Simulation summary

According to DFT (LDA), CuSnO₂ [P4mm] has a ΔEf of -0.9 eV/atom. At the DFT-PBEsol level, Mn₂FeCo₅ [C2/m] shows a mass per unit volume of 8.747 g/cm³, an avg. NN distance rNN of 2.416 Å, a unit cell dimension a of 5.571 Å, a b lattice parameter of 7.898 Å, a c-axis length of 4.851 Å and a conventional unit cell angle β of 125.0 °.